DFT results

Compound & Space group & System & Method & Remark & Result \\
\hline
C & Fd-3m & interstitial H, charge +1, C1 but nearly C2 symmetry & HSE06 at r2SCAN's lattice & - & average distance between the defect H and its 2 neighbouring C atoms in a supercell of 96 lattice sites sampled at a single k-point 1.148 Å \\
dissociative electron attachment to gas-phase SiFClBr$_2$ yielding SiFBr$_2$⁻ + Cl & - & - & r2SCAN-D4//ωB97X-D3(BJ) & not checked against measurements & minimum energy thermochemically required for the reaction at 0 K 1.80 eV \\
unsupported (101) nanosheet comprising 3 cationic layers of t-ZrO$_2$ (P42/nmc) & - & indexed using lattice constants 3.6 × 3.6 × 5.2 Å, uncoated, variable-cell relaxation in plane, as-cut area basis & LDA on r2SCAN+rVV10 geometries & not checked against measurements; the film left that phase as it relaxed, and what it became depends on the search & surface excess energy per unit area relative to the parent crystal, averaged over both sides 1.047 J m⁻²; total energy relative to the bulk m-phase (P21/c) 549.8 meV per cation; absolute difference in E$_{vac}$ between the top and bottom surfaces 0.00 eV \\
bare Ir(111) slab & - & Ta atom (bonded to 5 Cl, and to 3 Ir of the surface) of intact adsorbed TaCl5, coverage = 0.98/nm2 & r2SCAN ΔSCF on r2SCAN+rVV10 geometries & its lab check passed, but had no case like this; its calibration, in a metal, may not carry over; less sure for a transition metal in a compound & BE(Ta 4f7/2) relative to the Fermi edge with single-line experimental calibration 24.45 eV \\
an isolated pair of neutral Zr and Ru atoms & - & lowest electronic state found, head-on collision, by centre-of-mass energy & scalar-relativistic MP2 & not checked against measurements; less sure, as one determinant describes the pair poorly; far from CCSD(T), as second order isn't enough & r$_{min}$(E = 1 eV) 1.535 Å; r$_{min}$(E = 3 eV) 1.508 Å; r$_{min}$(E = 10 eV) 1.433 Å; r$_{min}$(E = 30 eV) 1.305 Å \\
AlN(10-10), with one NH2 on each top Al and one H on each top N, after adsorbing 1.1 HF per nm² & - & 0.93 nm² slab cell & r2SCAN+rVV10 & - & mean net atomic charge (Bader) of added F with 1 Al neighbors -0.90 e; average F–Al bond length of added F bonded to 1 Al 1.693 Å \\
bare Cu(111) slab & - & C atom (in C6H15InN; bonded to 3 H and In) of reacted (3-dimethylaminopropyl)dimethylindium (split into C6H15InN (on Cu) and CH3 (on Cu)), coverage = 1.14/nm2 & PBEsol ΔSCF on r2SCAN+rVV10 geometries & not checked against measurements; other products may be lower & core-level C 1s binding-energy shift (relative to C bonded to 3 H and In in gaseous InMe2(dmp), after adding the adsorbate-free surface's work function) -0.46 eV \\
gallium nitride & - & vacancy–vacancy defect pair (VGa–VN), charge +2, spin 1, about Cs symmetry, nucleus: Ga with 4 N at 1.93 to 1.95 Å, 1.93 Å from the atom with the most spin, mean of 2 alike & r2SCAN on HSE06 geometries & - & ⁶⁹Ga quadrupolar coupling constant C$_Q$ 11.4 MHz; spin density integrated over the atom's Voronoi cell -0.007 electrons \\
amorphous In-Ga-Zn oxide (In:Ga:Zn = 5:1:6) & - & In atom (bonded to 6 O at 2.10 to 2.55 Å), defect-free, quenched sample 3 & r2SCAN with semicore states & such values missed their lab check, which had only other elements; a learned potential made the glass & C_Q (e²qQ/h) of ¹¹⁵In 280 MHz \\
4-layer stack of H-MoTe2 in AbA BaB AcA CaC stacking & - & stacking listed bottom to top, anions in uppercase & rev-vdW-DF2 & not checked against measurements & lattice constant a (taken from the isolated layer and kept fixed) 3.523 Å; E$_b$ per interface 23.64 meV/Å²; change in electrostatic potential from the bottom vacuum to the top vacuum -58.1 mV; 2D polarization P$_z$ (+z upward, normal to the layers) -0.514 pC/m \\
Ni on the Si site at the (011) twin boundary in MnP-type NiSi & - & 1 antisite/0.66 nm² & RPBE & not checked against measurements & E$_{seg}$ at the most stable segregation site, relative to a substitutional site in bulk NiSi (negative if bound) 0.09 eV \\
B2 NiAl & Pm-3m & Pt on Ni's site & RPBE & not checked against measurements & diagonal component of the isotropic elastic dipole tensor, P$_{11}$ = P$_{22}$ = P$_{33}$ (positive for lattice expansion) 5.4 eV \\
hexagonal lanthanum oxide & No. 164 & oxygen self-interstitial (O$_{\mathrm{i}}$), charge -1, spin 1/2, about C2h symmetry, nucleus: La with 8 O at 2.39 to 2.83 Å, 2.69 Å from the atom with the most spin, mean of 2 alike & PBEsol on HSE06 geometries & this charge is never the stable one; the isotropic part lacks core polarization & A$_{iso}$(¹³⁹La) -17.3 MHz; anisotropic ¹³⁹La hyperfine coupling constant b (A∥ = a + 2b) 2.61 MHz \\
the gas-phase reaction CH3CH(CH3)NCCHNC(CH3)CH3 → CH3C(CH3)NCHCN + CH3CHCH3 & - & - & ωB97M-V//PBE0-D3(BJ) & not checked against measurements & reaction enthalpy Δ$_r$H at T = 298 K 185.4 kJ mol⁻¹ \\
Langmuir–Hinshelwood step acac(ad) + O(ad) → CH$_3$C(O)CHC(CH$_2$)O(ad) + OH(ad) on Co(0001) & - & acac: acetylacetonate & r2SCAN+rVV10//rev-vdW-DF2 & not checked against measurements & reaction energy at infinite separation of the adsorbed species 0.07 eV \\
Ru(0001) with a quarter monolayer of atomic oxygen adsorbed at hcp hollows in a (2×2) arrangement & - & S atom (bonded to H and C, and to Ru of the surface; donating an H bond to O) of intact adsorbed EtSH, coverage = 0.99/nm2 & r2SCAN on r2SCAN+rVV10 geometries & - & Bader charge on S in the ground state 0.00 e; Bader charge on S in the core-hole state, including the charge of the hole -0.13 e; ΔN$_{Bader}$ of the adsorbate (core-hole state minus ground state, overestimates charge transfer) 0.61 \\